When the band of the C-H stretch of CH bonded to two C and Hf (5 modes per cell) at the reacting site after the step O-Hf(C5H5)(NMe2)(OH)* + H2O → O-Hf(C5H5)(OH)2* + HNMe2 (earlier: HfCp(NMe2)3 binds at O-H and loses NMe2 as HNMe2, then H2O replaces the grafted group's NMe2 with OH, releasing HNMe2) on α-cristobalite SiO2(101) with 4.9 single silanols per nm² (1.6 nm² cell) is calculated with r2SCAN+rVV10 (remark: not checked against measurements; the product may have lower forms), the surface-normal component of the infrared intensity per cell is 0.3 km/mol.